Compound & Space group & System & experiment & Functional & Result \\
\hline
tetragonal LaLuMg$_{3}$Sc & I4/mmm, no. 139 & - & - & r²SCAN & density 4.468 g/cm³; mean distance to the nearest neighbour 3.216 Å; lattice constant a 5.264 Å; lattice constant c 23.16 Å; mean distance from the Mg site to its first shell of neighbours 3.433 Å \\
tetragonal AsLi$_{2}$O$_{4}$Tl & I-42m, no. 121 & - & - & r²SCAN & density 5.561 g/cm³; mean distance to the nearest neighbour 1.928 Å; lattice constant a 5.358 Å; lattice constant c 7.430 Å \\
tetragonal ordered Ge$_{0.2}$Si$_{0.8}$C & I-4m2, no. 119 & - & - & r²SCAN & density 3.826 g/cm³; mean distance to the nearest neighbour 1.897 Å; lattice constant a 3.111 Å; lattice constant c 21.98 Å; mean distance from the Ge site to its 4 nearest neighbours 1.955 Å \\
orthorhombic AgInZr$_{2}$ & Cmmm, no. 65 & - & - & r²SCAN & density 8.056 g/cm³; mean distance to the nearest neighbour 2.975 Å; lattice constant a 5.949 Å; lattice constant b 8.650 Å; lattice constant c 3.245 Å; mean distance from the Ag site to its 12 nearest neighbours 3.094 Å \\
orthorhombic C$_{5}$TiW$_{4}$ & Amm2, no. 38 & - & - & r²SCAN & density 13.38 g/cm³; mean distance to the nearest neighbour 2.191 Å; lattice constant a 2.817 Å; lattice constant b 14.68 Å; lattice constant c 5.062 Å; mean distance from the Ti site to its 6 nearest neighbours 2.234 Å \\
monoclinic potassium diiodoaurate(I) (KAuI$_{2}$) & C2/m, no. 12 & - & - & r²SCAN & density 4.737 g/cm³; mean distance to the nearest neighbour 2.819 Å; lattice constant a 8.218 Å; lattice constant b 6.032 Å; lattice constant c 7.351 Å; β of the conventional cell 109.5 ° \\
orthorhombic GaMg$_{3}$Sr & Cmcm, no. 63 & - & - & r²SCAN & density 2.859 g/cm³; mean distance to the nearest neighbour 2.899 Å; lattice constant a 6.568 Å; lattice constant b 12.48 Å; lattice constant c 6.528 Å; mean distance from Ga to its 4 nearest neighbours 2.788 Å \\
LaHTeSe & Pm & - & - & HSE06+D3 & density 5.323 g/cm³; mean distance to the nearest neighbour 2.294 Å; lattice constant a 6.031 Å; lattice constant b 4.730 Å; lattice constant c 7.583 Å; β of the conventional cell 92.02 ° \\
cubic CoPbTi$_{2}$ & F-43m, no. 216 & - & - & PBEsol & density 9.374 g/cm³; mean distance to the nearest neighbour 2.751 Å; lattice constant a 6.353 Å; mean distance from the Pb site to its 8 nearest neighbours 2.751 Å \\
Mg3CdZn2S6 & P3m1 & - & - & r²SCAN & density 3.188 g/cm³; mean distance to the nearest neighbour 2.400 Å; lattice constant a 3.965 Å; lattice constant c 19.45 Å; mean distance from the S site to its 4 nearest neighbours 2.430 Å \\
rhombohedral AlH$_{6}$Ni & R-3, no. 148 & - & - & PBEsol & density 2.661 g/cm³; mean distance to the nearest neighbour 1.565 Å; lattice constant a 4.202 Å; lattice constant c 11.23 Å; mean distance from the Ni site to its 6 nearest neighbours 1.534 Å \\
triclinic Cl$_{3}$Cu$_{2}$HgI & P1, no. 1 & - & - & HSE06 & density 4.813 g/cm³; mean distance to the nearest neighbour 2.418 Å; lattice constant a 5.823 Å; lattice constant b 5.824 Å; lattice constant c 6.772 Å; mean distance from Cl to its 3 nearest neighbours 2.436 Å \\
rhombohedral Cl$_{6}$PdSr & R-3, no. 148 & - & - & r²SCAN & density 3.250 g/cm³; mean distance to the nearest neighbour 2.410 Å; lattice constant a 6.355 Å; lattice constant c 17.82 Å; mean distance from the Cl site to its first shell of neighbours 2.331 Å \\
tetragonal AuLa$_{2}$LiO$_{2}$S$_{2}$ & P-4m2, no. 115 & - & - & r²SCAN & density 6.636 g/cm³; mean distance to the nearest neighbour 2.467 Å; lattice constant a 4.055 Å; lattice constant c 8.793 Å; mean distance from the S site to its 4 nearest neighbours 2.560 Å \\
cubic strontium aluminum niobate (Sr$_{2}$AlNbO$_{6}$) & Fm-3m, no. 225 & under uniaxial strain of +0.8% in the [110] direction & - & r²SCAN & density 5.477 g/cm³; mean distance to the nearest neighbour 2.088 Å; shortest distance from Sr to its first shell of neighbours 2.750 Å; longest distance from Sr to its first shell of neighbours 2.776 Å; mean transverse strain -0.182 % \\
Cu2HgSiSTeSe2 & Cm & - & - & r²SCAN & density 6.097 g/cm³; mean distance to the nearest neighbour 2.333 Å; lattice constant a 8.184 Å; lattice constant b 8.171 Å; lattice constant c 6.760 Å; β of the conventional cell 125.8 ° \\
Pb2CdTeO6 & Fm-3m & - & Pb2CdTeO6 (monoclinic): density = 8.932 g/cm³ (calculated from X-ray cell) & HSE06 & density 8.860 g/cm³; mean distance to the nearest neighbour 2.140 Å; lattice constant a 8.255 Å; mean distance from the Pb site to its 12 nearest neighbours 2.923 Å \\
tetragonal Al$_{2}$Nb$_{3}$TiW$_{2}$ & I4mm, no. 107 & - & - & r²SCAN & density 9.314 g/cm³; mean distance to the nearest neighbour 2.776 Å; lattice constant a 4.670 Å; lattice constant c 12.23 Å; mean distance from Ti to its 14 nearest neighbours 2.972 Å; mean distance from Nb to its 14 nearest neighbours 2.977 Å \\
Ba3SrO4 & Pm-3m & - & - & r²SCAN & density 5.742 g/cm³; mean distance to the nearest neighbour 2.731 Å; lattice constant a 5.462 Å; mean distance from Ba to its 6 nearest neighbours 2.731 Å; mean distance from Sr to its 6 nearest neighbours 2.731 Å \\
rhombohedral AuScSe$_{2}$ & R3m, no. 160 & - & - & r²SCAN & density 7.059 g/cm³; mean distance to the nearest neighbour 2.590 Å; lattice constant a 3.944 Å; lattice constant c 20.95 Å; mean distance from the Au site to its 4 nearest neighbours 2.674 Å \\
monoclinic PbSSe$_{2}$TeZn$_{3}$ & Cm, no. 8 & - & - & HSE06 & density 5.710 g/cm³; mean distance to the nearest neighbour 2.510 Å; lattice constant a 8.154 Å; lattice constant b 8.561 Å; lattice constant c 6.059 Å; β of the conventional cell 97.53 ° \\
GaAsS4 & I-4 & - & - & r²SCAN & density 3.129 g/cm³; mean distance to the nearest neighbour 2.198 Å; lattice constant a 5.653 Å; lattice constant c 9.062 Å \\
monoclinic AuNaS$_{3}$ & C2/c, no. 15 & - & - & HSE06 & density 3.985 g/cm³; mean distance to the nearest neighbour 2.287 Å; lattice constant a 6.594 Å; lattice constant b 11.17 Å; lattice constant c 7.158 Å; β of the conventional cell 92.16 ° \\
MgGa2SiN4 & I-42m & - & - & r²SCAN & density 4.690 g/cm³; mean distance to the nearest neighbour 1.842 Å; lattice constant a 4.540 Å; lattice constant c 8.515 Å; mean distance from the Si site to its 4 nearest neighbours 1.752 Å \\